According to r2SCAN, DyPdZn (#189) has a superconducting gap variation over the Fermi surface (r2SCAN) of 26 %, a coherence length ξ of the defect-free superconductor calculated with the r2SCAN functional of 130 nm, a clean-limit London penetration depth (r2SCAN) of 66 nm, an electron–phonon coupling constant times mean square phonon energy in r2SCAN of 88 meV² and an α²F-weighted log-average phonon energy from r2SCAN of 9.3 meV.